Simulation summary

Calculations on a Σ17(530) grain boundary in Cu, second form with r²SCAN yield a GB energy of 1.31 J/m², an excess volume of 0.423 angstrom and a grain boundary specific resistivity of 0.2075 fΩ m².